Computed values

We ran PBEsol on the W_Ti substitutional defect at the (131) twin boundary in C54-type TiSi2 (one solute atom per 0.73 nm², with a the shortest axis and c the longest) (remark: not checked against measurements) and found that its segregation energy from a substitutional site in bulk TiSi2 (negative if bound) (most stable site) is 0.10 eV. When the gas-phase dissociative electron attachment e⁻ + V(NEtMe) → V + NEtMe⁻ is calculated with PBE0-D3(BJ)//ωB97X-D3(BJ) (remark: not checked against measurements; a ground state's spin is unsure), the thermochemical threshold energy at 0 K is 2.78 eV. We ran CCSD(T)//PBE0-D3(BJ) on the gas-phase reaction ScCl2(OSiMe3) → ScCl2 + OSiMe3 (remark: not checked against measurements) and found that its bond dissociation enthalpy at 298 K is 578.6 kJ/mol. We ran scalar-relativistic LDA on the antimony–thallium neutral-atom pair in isolation (lowest electronic state found, head-on collision, by centre-of-mass energy) (remark: not checked against measurements; lacks spin-orbit coupling, which matters here) and found that its distance of closest approach (at 1 eV) is 2.074 Å, its distance of closest approach (at 3 eV) is 1.964 Å, its distance of closest approach (at 10 eV) is 1.774 Å, its distance of closest approach (at 30 eV) is 1.548 Å and its distance of closest approach (at 100 eV) is 1.278 Å.